First-principles data

When Ta5C2N3 [Cm] is calculated with vdW-DF3-opt1, the density of states within about 0.4 eV of the Fermi level is 0.459 states/eV per atom.
We ran r²SCAN on an O atom occupying a N lattice site (site 2 of 3) in Hf₅TiC₃N₃ [P3m1, no. 156] (1 out of 9) and found that its density of states within about 0.4 eV of the Fermi level is 0.245 states/eV per atom.
When CrSi2-type TaGe₂ is calculated with PBEsol, the density of states within about 0.4 eV of the Fermi level is 0.326 states/eV per atom.
When Ti2WAl [P4/mmm] is calculated with r2SCAN+SOC, the density of states within about 0.4 eV of the Fermi level is 0.614 states/eV per atom.
We ran HSEsol on ordered InAs₀.₄Sb₀.₆ [C2/m, no. 12] and found that its density of states within about 0.4 eV of the Fermi level is 0.463 states/eV per atom.
We ran vdW-DF3-opt2 on a Ti atom occupying a Hf lattice site in HfCu₄Zn [F4̄3m, no. 216] (1 out of 4) and found that its density of states within about 0.4 eV of the Fermi level is 0.368 states/eV per atom.
We ran PBEsol on Cu substituting for Nb in C15 NbCo2 [Fd-3m] (1 in 8) and found that its density of states within about 0.4 eV of the Fermi level is 1.434 states/eV per atom, its spin polarisation near the Fermi level is -8.98 %, its net spin moment of the cell is 4.12 μB and its largest spin moment on one atom is 0.279 μB.
When an Al atom occupying a Zn lattice site in Ba₂CoZnN [P4/mmm, no. 123] (1 out of 6) is calculated with r²SCAN, the density of states within about 0.4 eV of the Fermi level is 0.602 states/eV per atom.
When A15 V₃Pd is calculated with PBEsol, the density of states within about 0.4 eV of the Fermi level is 1.351 states/eV per atom, the shear modulus (Hill average) is 86.30 GPa, the Young's modulus (Hill average) is 228.4 GPa, the elastic constant C11 is 380.8 GPa, the elastic constant C12 is 133.0 GPa and the elastic constant C44 is 67.51 GPa.
We ran HSE06 on a neutral Se vacancy (site 4 of 7) in Y4ScSe7 [Cm] (36-atom cell) and found that its density of states within about 0.4 eV of the Fermi level is 0.168 states/eV per atom.
We ran BLYP on a Se atom occupying a S lattice site (4-fold site) in lacunar spinel V₄AlS₈ [F4̄3m, no. 216] (1 out of 16) and found that its density of states within about 0.4 eV of the Fermi level is 0.389 states/eV per atom, its spin polarisation near the Fermi level is -28.38 %, its net spin moment of the cell is 10 μB and its largest spin moment on one atom is 1.286 μB.
When W₄RuIr₃ [Fmm2, no. 42] is calculated with PBEsol, the density of states within about 0.4 eV of the Fermi level is 0.746 states/eV per atom and the energy of mixing from WIr and WRu in the Pmma structure is -6.296 meV/atom.
We ran SCAN on Ta₂NbW₃Al₂ [C2, no. 5] and found that its density of states within about 0.4 eV of the Fermi level is 0.868 states/eV per atom.
We ran HSE06 on a neutral C interstitial in La3ZnO [Imma] (30-atom cell) (remark: doubtful: the cell, or its vacuum, may be too small for this result) and found that its density of states within about 0.4 eV of the Fermi level is 0.506 states/eV per atom.
When LaCu₇O₁₂ [Im3̄, no. 204] is calculated with HISS, the density of states within about 0.4 eV of the Fermi level is 0.233 states/eV per atom.
We ran PBEsol on a neutral missing Zn atom in Ir₂Zn₂Ga [P4/mbm, no. 127] (periodic cell with 30 atoms) and found that its density of states within about 0.4 eV of the Fermi level is 0.219 states/eV per atom.
When a neutral Sc-on-Ir antisite in Sc₂IrCu [P4/mmm, no. 123] (periodic cell with 32 atoms) is calculated with HSEsol, the density of states within about 0.4 eV of the Fermi level is 0.478 states/eV per atom.
We ran r2SCAN+rVV10 on a neutral C vacancy in Ti2VCN2 [I4/mmm] (30-atom cell) and found that its density of states within about 0.4 eV of the Fermi level is 0.427 states/eV per atom.
When a neutral Ge vacancy in YNi2GeP [I4mm] (25-atom cell) is calculated with r²SCAN, the density of states within about 0.4 eV of the Fermi level is 0.584 states/eV per atom.
When a Ta atom occupying a Zr lattice site (next to 6 S) in Zr₃S₃Se₂Te [P3m1, no. 156] (1 out of 12) is calculated with rVV10, the density of states within about 0.4 eV of the Fermi level is 0.344 states/eV per atom.
We ran WC on ordered Nb₃Te₀.₅Se₀.₅ [Pm3̄, no. 200] and found that its density of states within about 0.4 eV of the Fermi level is 0.565 states/eV per atom.
We ran r²SCAN on LaNb₂Ni₉ [C2/m, no. 12] and found that its density of states within about 0.4 eV of the Fermi level is 1.085 states/eV per atom.
When a neutral Se vacancy (next to 3 Cu and 1 Ti) in TiCu6GeSe8 [I-4m2] (32-atom cell) is calculated with MS1, the density of states within about 0.4 eV of the Fermi level is 0.427 states/eV per atom.
We ran PBEsol on a Mn atom occupying a Mo lattice site (site 2 of 4) in MoRu₂ [P3m1, no. 156] (with 25% manganese) and found that its density of states within about 0.4 eV of the Fermi level is 0.925 states/eV per atom.
When WP₂ [Cmc2₁, no. 36] is calculated with SG4, the density of states within about 0.4 eV of the Fermi level is 0.189 states/eV per atom.
We ran PBEsol+U on a neutral Ca-on-La antisite in CaLaTi₂O₆ [R32, no. 155] (periodic cell with 40 atoms) and found that its density of states within about 0.4 eV of the Fermi level is 0.263 states/eV per atom.
We ran optB88-vdW on Ta₂Mo₂S₃Se₅ [P3m1, no. 156] and found that its density of states within about 0.4 eV of the Fermi level is 0.380 states/eV per atom.
We ran mBEEF on the neutral Mn self-interstitial in Mn₄FeGe₃ [P3̄1m, no. 162] (periodic cell with 32 atoms) and found that its density of states within about 0.4 eV of the Fermi level is 0.518 states/eV per atom, its spin polarisation near the Fermi level is -22.81 %, its net spin moment of the cell is 60.77 μB and its largest spin moment on one atom is 3.531 μB.
When Zn substituting for In in Sc4InC2S [P-6m2] (1 in 4) is calculated with HISS, the density of states within about 0.4 eV of the Fermi level is 0.172 states/eV per atom.
When a neutral missing Sb atom (4-fold site) in Ba₂Pd₄GaSb₃ [P4̄m2, no. 115] (periodic cell with 30 atoms) is calculated with r2SCAN+SOC, the density of states within about 0.4 eV of the Fermi level is 0.563 states/eV per atom.
We ran r2SCAN+rVV10 on a neutral missing Ta atom (next to 12 Mn and 4 Ta) in TaMn₃ [P3m1, no. 156] (periodic cell with 36 atoms) (remark: not the ground state; doubtful: the cells may be in different spin or electronic states, so their differences needn't come from the stated change) and found that its density of states within about 0.4 eV of the Fermi level is 0.858 states/eV per atom, its spin polarisation near the Fermi level is -15.59 % and its net spin moment of the cell is 30.74 μB.
When a Ca atom occupying a La lattice site in MgLaPd₂Ga [I4̄m2, no. 119] (1 out of 5) is calculated with optB88-vdW, the density of states within about 0.4 eV of the Fermi level is 0.544 states/eV per atom.